- CaCu2ZnSi in Imm2: r2SCAN abs(CQ) for Zn 6.49 MHz, position of the highest-frequency peak in the zinc NQR spectrum 1.94 MHz, principal EFG component Vzz at the Si site 1.61 ×10²¹ V/m², EFG asymmetry (Si) 0.20